Calculated properties

According to r²SCAN with HSE06 band edges, a-HfO₂ covered by crystalline MoZrC₂, interfacial oxygen 4.5 nm⁻² (remark: a learned potential made the glass; doubtful) has a p-type barrier height of 3.988 eV.

At the r²SCAN with HSE06 band edges level, a-Al₂O₃ covered by crystalline W₃TaN₄, interfacial oxygen 2 nm⁻² (remark: a learned potential made the glass; doubtful) shows a p-type barrier height of 2.834 eV.